Calculated properties

* Fe2TaIn in Fm-3m: r²SCAN unsigned on-site spin magnetic moment (Fe, w/ SOC) 2.34 Bohr magnetons